Relaxed structures from a DFT study of ZrAl3 (I4/mmm); D023 structure, in tension along [100]

They can include metastable forms, forms that only their symmetry keeps from distorting, and reference structures, such as a clean host or a free molecule. Many lattices were held, and may come from another functional.

The crystal (ZrAl3), relaxed in r2SCAN with its tensile strain held at 1% and its other strains free:
{"group": "Immm", "cell": {"a": 3.989, "b": 4.039, "c": 17.184}, "sites": [["Al", "2b", 0, 0.5, 0.5], ["Al", "2d", 0, 0.5, 0], ["Al", "4i", 0, 0, 0.1257], ["Al", "4j", 0, 0.5, 0.25], ["Zr", "4i", 0, 0, 0.3814]]}

The crystal (ZrAl3), relaxed in r2SCAN with its tensile strain held at 2.5% and its other strains free:
{"group": "Immm", "cell": {"a": 3.973, "b": 4.099, "c": 17.152}, "sites": [["Al", "2b", 0, 0.5, 0.5], ["Al", "2d", 0, 0.5, 0], ["Al", "4i", 0, 0, 0.1257], ["Al", "4j", 0, 0.5, 0.25], ["Zr", "4i", 0, 0, 0.3815]]}

The crystal (ZrAl3), relaxed in r2SCAN with its tensile strain held at 5% and its other strains free:
{"group": "Immm", "cell": {"a": 3.95, "b": 4.199, "c": 17.107}, "sites": [["Al", "2b", 0, 0.5, 0.5], ["Al", "2d", 0, 0.5, 0], ["Al", "4i", 0, 0, 0.3742], ["Al", "4j", 0, 0.5, 0.25], ["Zr", "4i", 0, 0, 0.1184]]}

The crystal (ZrAl3), relaxed in r2SCAN with its tensile strain held at 7.5% and its other strains free:
{"group": "Immm", "cell": {"a": 3.928, "b": 4.299, "c": 17.071}, "sites": [["Al", "2b", 0, 0.5, 0.5], ["Al", "2d", 0, 0.5, 0], ["Al", "4i", 0, 0, 0.374], ["Al", "4j", 0, 0.5, 0.25], ["Zr", "4i", 0, 0, 0.1182]]}

The crystal (ZrAl3), relaxed in r2SCAN with its tensile strain held at 10% and its other strains free:
{"group": "Immm", "cell": {"a": 3.906, "b": 4.399, "c": 17.032}, "sites": [["Al", "2b", 0, 0.5, 0.5], ["Al", "2d", 0, 0.5, 0], ["Al", "4i", 0, 0, 0.1264], ["Al", "4j", 0, 0.5, 0.25], ["Zr", "4i", 0, 0, 0.3819]]}

The crystal (ZrAl3), relaxed in r2SCAN with its tensile strain held at 12.5% and its other strains free:
{"group": "Immm", "cell": {"a": 3.886, "b": 4.499, "c": 17.008}, "sites": [["Al", "2b", 0, 0.5, 0.5], ["Al", "2d", 0, 0.5, 0], ["Al", "4i", 0, 0, 0.3732], ["Al", "4j", 0, 0.5, 0.2502], ["Zr", "4i", 0, 0, 0.1178]]}

The crystal (ZrAl3), relaxed in r2SCAN with its tensile strain held at 15% and its other strains free:
{"group": "Immm", "cell": {"a": 3.866, "b": 4.599, "c": 16.964}, "sites": [["Al", "2b", 0, 0.5, 0.5], ["Al", "2d", 0, 0.5, 0], ["Al", "4i", 0, 0, 0.3724], ["Al", "4j", 0, 0.5, 0.2504], ["Zr", "4i", 0, 0, 0.1175]]}

The crystal (ZrAl3), relaxed in r2SCAN with its tensile strain held at 17.5% and its other strains free:
{"group": "Immm", "cell": {"a": 3.845, "b": 4.699, "c": 16.906}, "sites": [["Al", "2b", 0, 0.5, 0.5], ["Al", "2d", 0, 0.5, 0], ["Al", "4i", 0, 0, 0.3712], ["Al", "4j", 0, 0.5, 0.251], ["Zr", "4i", 0, 0, 0.1172]]}

The crystal (ZrAl3), relaxed in r2SCAN with its tensile strain held at 20% and its other strains free:
{"group": "Immm", "cell": {"a": 3.823, "b": 4.799, "c": 16.874}, "sites": [["Al", "2b", 0, 0.5, 0.5], ["Al", "2d", 0, 0.5, 0], ["Al", "4i", 0, 0, 0.37], ["Al", "4j", 0, 0.5, 0.2517], ["Zr", "4i", 0, 0, 0.117]]}

The crystal (ZrAl3), relaxed in r2SCAN with its tensile strain held at 21.25% and its other strains free:
{"group": "Immm", "cell": {"a": 3.785, "b": 4.849, "c": 16.954}, "sites": [["Al", "2b", 0, 0.5, 0.5], ["Al", "2d", 0, 0.5, 0], ["Al", "4i", 0, 0, 0.3709], ["Al", "4j", 0, 0.5, 0.2514], ["Zr", "4i", 0, 0, 0.1171]]}

The crystal (ZrAl3), relaxed in PBEsol with its tensile strain held at 1% and its other strains free:
{"group": "Immm", "cell": {"a": 3.977, "b": 4.028, "c": 17.154}, "sites": [["Al", "2b", 0, 0.5, 0.5], ["Al", "2d", 0, 0.5, 0], ["Al", "4i", 0, 0, 0.1254], ["Al", "4j", 0, 0.5, 0.25], ["Zr", "4i", 0, 0, 0.3814]]}

The crystal (ZrAl3), relaxed in PBEsol with its tensile strain held at 2.5% and its other strains free:
{"group": "Immm", "cell": {"a": 3.961, "b": 4.087, "c": 17.122}, "sites": [["Al", "2b", 0, 0.5, 0.5], ["Al", "2d", 0, 0.5, 0], ["Al", "4i", 0, 0, 0.1254], ["Al", "4j", 0, 0.5, 0.25], ["Zr", "4i", 0, 0, 0.3815]]}

The crystal (ZrAl3), relaxed in PBEsol with its tensile strain held at 5% and its other strains free:
{"group": "Immm", "cell": {"a": 3.936, "b": 4.187, "c": 17.076}, "sites": [["Al", "2b", 0, 0.5, 0.5], ["Al", "2d", 0, 0.5, 0], ["Al", "4i", 0, 0, 0.1255], ["Al", "4j", 0, 0.5, 0.2499], ["Zr", "4i", 0, 0, 0.3816]]}

The crystal (ZrAl3), relaxed in PBEsol with its tensile strain held at 7.5% and its other strains free:
{"group": "Immm", "cell": {"a": 3.912, "b": 4.287, "c": 17.041}, "sites": [["Al", "2b", 0, 0.5, 0.5], ["Al", "2d", 0, 0.5, 0], ["Al", "4i", 0, 0, 0.1257], ["Al", "4j", 0, 0.5, 0.2499], ["Zr", "4i", 0, 0, 0.3817]]}

The crystal (ZrAl3), relaxed in PBEsol with its tensile strain held at 10% and its other strains free:
{"group": "Immm", "cell": {"a": 3.89, "b": 4.387, "c": 17.004}, "sites": [["Al", "2b", 0, 0.5, 0.5], ["Al", "2d", 0, 0.5, 0], ["Al", "4i", 0, 0, 0.126], ["Al", "4j", 0, 0.5, 0.2499], ["Zr", "4i", 0, 0, 0.3819]]}

The crystal (ZrAl3), relaxed in PBEsol with its tensile strain held at 12.5% and its other strains free:
{"group": "Immm", "cell": {"a": 3.87, "b": 4.486, "c": 16.975}, "sites": [["Al", "2b", 0, 0.5, 0.5], ["Al", "2d", 0, 0.5, 0], ["Al", "4i", 0, 0, 0.1263], ["Al", "4j", 0, 0.5, 0.2498], ["Zr", "4i", 0, 0, 0.3822]]}

The crystal (ZrAl3), relaxed in PBEsol with its tensile strain held at 15% and its other strains free:
{"group": "Immm", "cell": {"a": 3.85, "b": 4.586, "c": 16.934}, "sites": [["Al", "2b", 0, 0.5, 0.5], ["Al", "2d", 0, 0.5, 0], ["Al", "4i", 0, 0, 0.3732], ["Al", "4j", 0, 0.5, 0.2504], ["Zr", "4i", 0, 0, 0.1176]]}

The crystal (ZrAl3), relaxed in PBEsol with its tensile strain held at 17.5% and its other strains free:
{"group": "Immm", "cell": {"a": 3.828, "b": 4.686, "c": 16.879}, "sites": [["Al", "2b", 0, 0.5, 0.5], ["Al", "2d", 0, 0.5, 0], ["Al", "4i", 0, 0, 0.1276], ["Al", "4j", 0, 0.5, 0.2491], ["Zr", "4i", 0, 0, 0.3827]]}

The crystal (ZrAl3), relaxed in PBEsol with its tensile strain held at 20.62% and its other strains free:
{"group": "Immm", "cell": {"a": 3.756, "b": 4.81, "c": 16.988}, "sites": [["Al", "2b", 0, 0.5, 0.5], ["Al", "2d", 0, 0.5, 0], ["Al", "4i", 0, 0, 0.1279], ["Al", "4j", 0, 0.5, 0.2487], ["Zr", "4i", 0, 0, 0.3827]]}

The crystal (ZrAl3), relaxed in PBEsol with its tensile strain held at 20% and its other strains free:
{"group": "Immm", "cell": {"a": 3.77, "b": 4.785, "c": 16.968}, "sites": [["Al", "2b", 0, 0.5, 0.5], ["Al", "2d", 0, 0.5, 0], ["Al", "4i", 0, 0, 0.1277], ["Al", "4j", 0, 0.5, 0.2489], ["Zr", "4i", 0, 0, 0.3827]]}

The crystal (ZrAl3), relaxed in RPBE with its tensile strain held at 1% and its other strains free:
{"group": "Immm", "cell": {"a": 4.031, "b": 4.082, "c": 17.396}, "sites": [["Al", "2b", 0, 0.5, 0.5], ["Al", "2d", 0, 0.5, 0], ["Al", "4i", 0, 0, 0.1252], ["Al", "4j", 0, 0.5, 0.25], ["Zr", "4i", 0, 0, 0.3813]]}

The crystal (ZrAl3), relaxed in RPBE with its tensile strain held at 2.5% and its other strains free:
{"group": "Immm", "cell": {"a": 4.015, "b": 4.142, "c": 17.367}, "sites": [["Al", "2b", 0, 0.5, 0.5], ["Al", "2d", 0, 0.5, 0], ["Al", "4i", 0, 0, 0.1252], ["Al", "4j", 0, 0.5, 0.25], ["Zr", "4i", 0, 0, 0.3814]]}

The crystal (ZrAl3), relaxed in RPBE with its tensile strain held at 5% and its other strains free:
{"group": "Immm", "cell": {"a": 3.991, "b": 4.244, "c": 17.325}, "sites": [["Al", "2b", 0, 0.5, 0.5], ["Al", "2d", 0, 0.5, 0], ["Al", "4i", 0, 0, 0.1254], ["Al", "4j", 0, 0.5, 0.2501], ["Zr", "4i", 0, 0, 0.3815]]}

The crystal (ZrAl3), relaxed in RPBE with its tensile strain held at 7.5% and its other strains free:
{"group": "Immm", "cell": {"a": 3.968, "b": 4.345, "c": 17.285}, "sites": [["Al", "2b", 0, 0.5, 0.5], ["Al", "2d", 0, 0.5, 0], ["Al", "4i", 0, 0, 0.1255], ["Al", "4j", 0, 0.5, 0.2501], ["Zr", "4i", 0, 0, 0.3817]]}

The crystal (ZrAl3), relaxed in RPBE with its tensile strain held at 10% and its other strains free:
{"group": "Immm", "cell": {"a": 3.946, "b": 4.446, "c": 17.249}, "sites": [["Al", "2b", 0, 0.5, 0.5], ["Al", "2d", 0, 0.5, 0], ["Al", "4i", 0, 0, 0.1258], ["Al", "4j", 0, 0.5, 0.2502], ["Zr", "4i", 0, 0, 0.382]]}

The crystal (ZrAl3), relaxed in RPBE with its tensile strain held at 12.5% and its other strains free:
{"group": "Immm", "cell": {"a": 3.926, "b": 4.547, "c": 17.216}, "sites": [["Al", "2b", 0, 0.5, 0.5], ["Al", "2d", 0, 0.5, 0], ["Al", "4i", 0, 0, 0.1261], ["Al", "4j", 0, 0.5, 0.2501], ["Zr", "4i", 0, 0, 0.3822]]}

The crystal (ZrAl3), relaxed in RPBE with its tensile strain held at 15% and its other strains free:
{"group": "Immm", "cell": {"a": 3.906, "b": 4.648, "c": 17.17}, "sites": [["Al", "2b", 0, 0.5, 0.5], ["Al", "2d", 0, 0.5, 0], ["Al", "4i", 0, 0, 0.1267], ["Al", "4j", 0, 0.5, 0.2499], ["Zr", "4i", 0, 0, 0.3825]]}

The crystal (ZrAl3), relaxed in RPBE with its tensile strain held at 17.5% and its other strains free:
{"group": "Immm", "cell": {"a": 3.886, "b": 4.749, "c": 17.109}, "sites": [["Al", "2b", 0, 0.5, 0.5], ["Al", "2d", 0, 0.5, 0], ["Al", "4i", 0, 0, 0.1276], ["Al", "4j", 0, 0.5, 0.2494], ["Zr", "4i", 0, 0, 0.3828]]}

The crystal (ZrAl3), relaxed in RPBE with its tensile strain held at 20.62% and its other strains free:
{"group": "Immm", "cell": {"a": 3.828, "b": 4.875, "c": 17.173}, "sites": [["Al", "2b", 0, 0.5, 0.5], ["Al", "2d", 0, 0.5, 0], ["Al", "4i", 0, 0, 0.1279], ["Al", "4j", 0, 0.5, 0.249], ["Zr", "4i", 0, 0, 0.3829]]}

The crystal (ZrAl3), relaxed in RPBE with its tensile strain held at 20% and its other strains free:
{"group": "Immm", "cell": {"a": 3.841, "b": 4.85, "c": 17.156}, "sites": [["Al", "2b", 0, 0.5, 0.5], ["Al", "2d", 0, 0.5, 0], ["Al", "4i", 0, 0, 0.1277], ["Al", "4j", 0, 0.5, 0.2492], ["Zr", "4i", 0, 0, 0.3828]]}
